Simulation summary

Cu substituting for one Rh atom 0.7 Å beneath the stepped Rh(211) surface | rev-vdW-DF2 (remark: this method missed its lab check on pure metals) | formation energy of substitutional Cu on the Rh site (referenced to the elemental solids): -0.08 eV | energy of segregation from the corresponding site 4.5 Å deep to this site (negative if favorable): -0.50 eV